DFT results

When As substituting for Se (site 1 of 3) in Bi2Sb2S3Se3 (Cm) (1 in 9) is calculated with vdW-DF-cx (remark: doubtful: it includes the strain energy of another functional's geometry), the substitution energy is 1.3 eV. We ran PET-MAD-S 1.6 (machine-learned potential) on a Ta_W center in ordered W0.5Mo0.5STe (#156) (1 out of 4) (remark: doubtful: it includes the strain energy of another functional's geometry) and found that its substitution energy is -1.3 eV. We ran DFT (PBEsol) on a Bi_Pb center in SnPbSSe (#160) (1 out of 7) and found that its substitution energy is 0.8 eV. When an In_Mo center (site 2 of 2) in MoW2N3 (#156) (1 out of 8) is calculated with SevenNet-0 (machine-learned potential), the substitution energy is 1.5 eV. When Hf substituting for Nb in NbW2CN2 (P3m1) (1 in 4) is calculated with DFT (PBE), the substitution energy is -0.5 eV. We ran revTPSS on an Y_Zr center in monoclinic ZrO2 (1 out of 8) (remark: doubtful: it includes the strain energy of another functional's geometry) and found that its substitution energy is 2.3 eV. When a N_O center (next to 1 Sn and 1 Zr) in SnZrBa2O6 (#123) (1 out of 24) is calculated with SevenNet-0 (machine-learned potential), the substitution energy is 5.0 eV. When O substituting for N in Ti3Zn3N (Fd-3m) (1 in 4) is calculated with DFT (PBEsol), the substitution energy is -1.6 eV. When N substituting for C in TaC (F-43m) (1 in 16) is calculated with PET-MAD-S 1.6 (machine-learned potential), the substitution energy is -1.5 eV. When a Si_B center (next to 6 B) in boron subarsenide (B6As) (1 out of 24) is calculated with RPBE+D3 (remark: doubtful: it includes the strain energy of another functional's geometry), the substitution energy is 2.2 eV. When a Pb_Ga center in ordered In0.5Ga0.5P0.5As0.5 (#115) (biaxially strained by +1.5% in the ordered crystal's own (001) plane, 1 out of 8) is calculated with PBEsol+D3 (remark: doubtful: it includes the strain energy of another functional's geometry), the substitution energy is 1.4 eV. We ran PET-OMAD-S (machine-learned potential) on a P_Se center (site 2 of 3) in ReMo3S5Se3 (#6) (1 out of 6) (remark: doubtful: it includes the strain energy of another functional's geometry) and found that its substitution energy is 0.2 eV.